Calculated properties

formula & symmetry & system & experiment & theory & remark & result \\
\hline
Zn3STe2 & C222 & ordered C222 structure & - & HSE06 & - & volume 23 Å³ per atom \\
IrCo2AgAl4 & C2/m & ordered C2/m structure & - & HSE06 & doubtful: it includes the strain energy of another functional's geometry & energy relative to the R-3m order -20.26 meV/atom \\
B27 TiSi & - & - & band gap 0 eV (metallic, no gap) & PBEsol+DMFT & - & theoretical band gap 0.0 eV \\
ScInTe2 & P-3m1 & - & - & PBEsol & - & density of states within about 0.2 eV of the Fermi level 0.172 states/eV per atom; mean Fermi velocity 5.568 10⁵ m/s; shear modulus (Hill average) 19.71 GPa; Young's modulus (Hill average) 50.12 GPa; elastic constant C11 57.39 GPa; elastic constant C12 22.46 GPa \\
Sc5Co4Sn & P4/mmm & - & - & r2SCAN & doubtful: it relaxed to a cell whose proportions differ from the given one's by over 8% & longitudinal speed of sound in a polycrystal 5.457 km/s; transverse speed of sound in a polycrystal 3.169 km/s; elastic Debye temperature 407.0 K \\
C6H4BrNO & P21/c & P = 6 GPa & - & SCAN0 & - & theoretical smallest direct gap 4.652 eV \\
Sr2Cd3ZnGa4 & P-4m2 & - & - & PBEsol & - & bulk modulus 52 GPa \\
Cd2AlNS2 & Cmc21 & constrained to the Zn2AlNS2 lattice & - & PBEsol & - & hole mass (harmonic mean over directions) 0.578 m_e \\
VCo6Ge6 & P6/mmm & - & - & r2SCAN+rVV10 & - & net moment 0.6 μB per atom \\
RhCu4Al5 & C2/m & biaxial ε_∥ = +3%, (010) plane & - & r2SCAN & - & longest distance from Cu to its first shell of neighbours 2.929 Å; strain normal to the (010) plane -1.872 % \\
PuZn2 & P6/mmm & - & - & r2SCAN+SOC & - & net moment 1.7 μB per atom \\
WMo2ReS8 & - & sheet, -1% uniaxial strain along a shortest lattice vector & - & PBEsol & - & work function 4.1 eV \\
InSbF6 & C2/m & ε_[100] = -3%, uniaxial & - & r2SCAN & - & theoretical smallest direct gap 3.911 eV \\
HfTiAg10 & I4/mmm & -1% uniaxial strain along [001] & - & r2SCAN & - & volume 18 Å³ per atom \\
Ba2Fe2OSe2H2 & I4/mmm & - & - & LDA & - & density of states within about 0.2 eV of the Fermi level 0.534 states/eV per atom; spin polarisation near the Fermi level -60.53 %; largest spin moment on one atom 3.324 μB \\
Be2BO3H & R-3c & - & - & r2SCAN & - & volume 10 Å³ per atom \\
InBi4Se7 & P-3m1 & +2% biaxial strain in the (0001) plane & - & HSE06+D3(BJ) & doubtful: the average over energy may be far from the value at the Fermi level itself, and can even change the other way & density of states within about 0.4 eV of the Fermi level 0.234 states/eV per atom \\
CsRb3Gd4S8 & R-3m & - & - & r2SCAN & - & volume 29 Å³ per atom \\
Pd2PtNiSi4 & Amm2 & - & - & PET-OMat-S (machine-learned potential) & - & bulk modulus 157 GPa \\
CsCrTe2 & R3m & - & - & DD-r2SCANH & - & net moment 0.8 μB per atom \\
S2As2O9 & P21/c & P = 1 GPa & - & MACE-MPA-0+D3(BJ) (machine-learned potential) & without LO-TO splitting & top optical phonon 1225 cm⁻¹ \\
TiHfSn2S8 & P2/m & - & - & r2SCAN+D3(BJ) & - & density 4.525 g/cm³; mean distance to the nearest neighbour 2.491 Å; lattice constant a 5.866 Å; lattice constant b 7.163 Å; lattice constant c 6.292 Å; β of the conventional cell 91.29 ° \\
Ti2SnZrS8 & P3m1 & - & - & LDA & doubtful: the gap is so narrow that the bands may be inverted & mean electron mass 0.73 electron masses \\
CaYB2S6 & R-3 & P = 2 GPa & - & r2SCAN & - & volume 22 Å³ per atom \\